Calculated properties

formula & symmetry & functional & E$_{form}$ [eV/atom] \\
\hline
Fe$_{5}$Co$_{3}$ & Im$\bar{3}$m & r2SCAN & -0.2 \\
In$_{2}$CrTe$_{6}$ & P1 & r²SCAN+rVV10 & -0.3 \\
InTaN & Pmc2$_{1}$ & r2SCAN & -0.9 \\
LiMgVO4 & Cmcm & r²SCAN+rVV10 & -2.8 \\
Co$_{3}$Ag$_{3}$Sb$_{4}$ & P2$_{1}$/m & r²SCAN+rVV10 & 0.0 \\
ZnSc$_{2}$S$_{4}$ & Fd$\bar{3}$m & r²SCAN+rVV10 & -1.9 \\
Hf$_2$NiO$_6$Sr & Pm & r²SCAN+U & -3.2 \\
CaNiMoO$_{4}$(O$_{2}$) & P$\bar{1}$ & r²SCAN+U & -1.9 \\